Within RPBE + transition-state theory with r2SCAN vibrations, RuSi (Pm-3m) (stoichiometric crystal) (remark: the same calculation in r2SCAN missed its lab check on diffusion in compounds; a lower path may exist) is found to have a -d ln D/d(1/k<sub>BT</sub>) at 300 °C, D being the net-transport (not tracer) diffusivity of Ru of 3.72 eV, a log₁₀ of the Ru diffusivity for net mass transport (not the tracer diffusivity) in cm²/s at 100 °C of -49.2, a log₁₀ of the Ru diffusivity for net mass transport (not the tracer diffusivity) in cm²/s at 300 °C of -31.7 and a log₁₀ of the Ru diffusivity for net mass transport (not the tracer diffusivity) in cm²/s at 400 °C of -26.9.